silver palladium bromide Ag$_2$PdBr$_4$ [P4/mmm] by RPBE => electron effective mass m* 0.75 mₑ
intermetallic Fe$_7$Pt [Im$\bar{3}$m] by LAK => density of states N(E) averaged over approximately E$_F$ ± 0.2 eV 0.529 states/eV per atom, degree of spin polarisation around E$_F$ -55.59 %, maximum atom-resolved spin moment 3.048 μB
Sb$_2$Se$_2$Te, sheet, biaxially strained in plane by -3% by DFT-PBE => ionization potential (IP) 5.29 eV
lead germanide PbGe$_9$ [Imm2] by SevenNet-l3i5 (machine-learned potential) => heat of formation 0.06 eV/atom
lead bromide PbBr$_2$ [P4$_2$/mnm], +1% equibiaxial strain in (001) by MACE-MPA-0+D3(BJ) (machine-learned potential) => strain energy per atom 0.598 meV atom⁻¹, average in-plane normal stress (+ tensile, − compressive) 0.254 GPa
tantalum chromium carbide Ta$_4$CrC$_5$ [R$\bar{3}$m] by PET-OMat-S (machine-learned potential) => c$_{44}$ 202.8 GPa, ν (Hill average) 0.242, longitudinal wave velocity of the polycrystalline aggregate 6.283 km/s, transverse wave speed c$_T$ in a polycrystalline solid 3.666 km/s, Debye temperature derived from elastic moduli 548.3 K
intermetallic LuLaFe$_4$ [F$\bar{4}$3m] by DFT-PBEsol => calculated electronic band gap 0.00 eV
CuBr2 [C2/m], at 3 GPa by rVV10 => bulk modulus K 44 GPa
yttrium aluminum indium nitride Y$_2$AlInN$_4$ [R3m] by MACE-MPA-0+D3(BJ) (machine-learned potential) => c$_{44}$ 88.23 GPa, ν (Hill average) 0.290, longitudinal wave velocity of the polycrystalline aggregate 6.985 km/s, transverse wave speed c$_T$ in a polycrystalline solid 3.799 km/s, Debye temperature derived from elastic moduli 543.8 K
In2Ga2AlP5 [Cm], +1% biaxial strain in the (010) plane by GFN1-xTB (tight binding) => strain energy per atom 1.944 meV atom⁻¹, average in-plane normal stress (+ tensile, − compressive) 1.317 GPa
Cd [Fm$\bar{3}$m] by DFT-PBEsol (remark: doubtful) => average nearest-neighbor distance ⟨d$_{NN}$⟩ 3.083 Å, a 4.360 Å, average Cd-site bond length (12 nearest neighbors) 3.083 Å
ordered Ga$_{0.6}$Al$_{0.4}$Sb [R3m], uniaxially strained by +3% along [11$\bar{2}$0], zero transverse strain by DFT-PBE => average nearest-neighbor distance ⟨d$_{NN}$⟩ 2.707 Å, shortest center-to-vertex distance in the Ga coordination polyhedron 2.702 Å, longest Ga bond length in the first coordination shell 2.736 Å